Calculated properties

formula	space group	functional	remark	alloy formation enthalpy from the I4/mmm parent compounds Mg2La2Sb2O and Mg2La2Bi2O [meV per atom]
Mg4La4BiSb3O2	Amm2	TM	doubtful: it includes the strain energy of another functional's geometry	1.428